Simulation summary

Task: estimate the r²SCAN+rVV10 result for CoPb2I6 (C2/m).
Answer: ΔEf -0.81 eV atom⁻¹

Q: What does r2SCAN give for Mg3Ga3Si2TaO14 (P321)?
A: The ΔEf is -2.67 eV atom⁻¹.

Q: What does PBEsol give for monoclinic Mg2Zn2SnPbO8 (No. 12)?
A: The ΔEf is -1.78 eV atom⁻¹.

Task: estimate the LAK result for tetragonal TiAu2Sn (No. 123).
Answer: ΔEf -0.10 eV atom⁻¹

Task: estimate the LDA result for rhombohedral ordered Ga0.875Al0.125Sb (No. 160) (remark: doubtful: it includes the strain energy of another functional's geometry).
Answer: ΔEf -0.13 eV atom⁻¹

Task: estimate the r²SCAN-L result for tetragonal ordered Cs0.5Rb0.5CdBi (No. 99).
Answer: ΔEf -0.40 eV atom⁻¹

Q: What does PBEsol give for tetragonal MoNiCu (No. 107)?
A: The ΔEf is 0.06 eV atom⁻¹.

Q: What does HSE06 give for orthorhombic ordered In0.25Ga0.75P (No. 25) (remark: doubtful: it includes the strain energy of another functional's geometry)?
A: The ΔEf is -0.45 eV atom⁻¹.

Q: What does PBEsol give for orthorhombic Ca2NiAuIn4 (No. 38)?
A: The ΔEf is -0.49 eV atom⁻¹.

Task: estimate the r²SCAN+D3(BJ)-ATM result for orthorhombic LaLu3Se4F4 (No. 44).
Answer: ΔEf -3.11 eV atom⁻¹

Q: What does PBEsol give for cubic LiAg3HfSe4 (No. 215)?
A: The ΔEf is -0.66 eV atom⁻¹.

Q: What does GAM give for Pt2Mo-type VNi2 (Immm)?
A: The ΔEf is -0.15 eV atom⁻¹.